Calculated properties

InTaO$_4$ in P2$_1$2$_1$2 by DFT-HSE06 → calculated bandgap energy 4.5 eV
MoTa$_2$Se$_3$Te$_3$ in P3m1, on the lattice of MoPt2Se3Te3 by DFT-HSE06 → D(E) averaged from about 0.2 eV below to about 0.2 eV above E$_F$ 0.455 states/eV per atom